{"compound": "LiCdPTe4", "space_group": "I-4", "system": "-2.4% uniaxial strain along [110]", "method": "DFT (LDA)", "volume per atom [Å³/atom]": 30.5}
{"compound": "Cd2Zn2S3Se", "space_group": "No. 160", "method": "SCAN+rVV10", "volume per atom [Å³/atom]": 22.8}
{"compound": "Sc3IrRuTl", "space_group": "I4/mmm", "method": "DFT (PBEsol)", "volume per atom [Å³/atom]": 18.1}
{"compound": "WP4", "space_group": "No. 15", "method": "DFT (PBEsol)", "volume per atom [Å³/atom]": 16.0}
{"compound": "BaPtSn3", "space_group": "I4mm", "method": "r2SCAN+rVV10", "volume per atom [Å³/atom]": 26.7}
{"compound": "LiMg2AlTe4", "space_group": "No. 121", "system": "under an applied pressure of 1.5 GPa", "method": "DFT (r2SCAN)", "volume per atom [Å³/atom]": 30.8}
{"compound": "Sc3SiSe2", "space_group": "No. 71", "method": "DFT (PBEsol)", "remark": "doubtful: it relaxed to a cell whose proportions differ from the given one's by over 8%", "volume per atom [Å³/atom]": 19.7}
{"compound": "Cu2InAlS4", "space_group": "I-42m", "system": "-4.5% uniaxial strain along [001]", "method": "hybrid DFT (HSE06)", "volume per atom [Å³/atom]": 19.7}
{"compound": "CdTaN2", "space_group": "P4/mmm", "method": "DFT (PBEsol)", "volume per atom [Å³/atom]": 11.5}
{"compound": "Ca2AsCl", "space_group": "P4/mmm", "method": "vdW-DF2", "volume per atom [Å³/atom]": 27.4}
{"compound": "La2YScO6", "space_group": "No. 1", "method": "hybrid DFT (HSE06)", "volume per atom [Å³/atom]": 15.6}
{"compound": "Ni5Tl", "space_group": "No. 65", "method": "DFT (r2SCAN)", "volume per atom [Å³/atom]": 12.3}